DFT results

Ti₅Ga₃ in P6₃/mcm by r2SCAN => density 5.66 g/cm^3, energy relative to the most stable decomposition products 26 meV atom⁻¹, cohesive energy 4.47 eV atom⁻¹, D(E_F) 0.47 per eV per atom
Mg₃Zn₅Pt₄O₁₆(110) surface in P2 by r2SCAN => surface energy σ 1.58 J/m^2